r²SCAN-L predicts that neutral antisite Mg on the Mo sublattice (MgMo) in tetragonal MgMo2Si2 [No. 127] (pure-element reservoirs, 30-atom supercell) (remark: doubtful: it includes the strain energy of another functional's geometry) has an E_form of 1.99 eV.
vdW-DF-C09 predicts that an Al atom occupying an In lattice site (AlIn) in tetragonal Cu2GaInTe4 [No. 121] (1 in every 4 substituted) has a substitutional energy of -0.36 eV.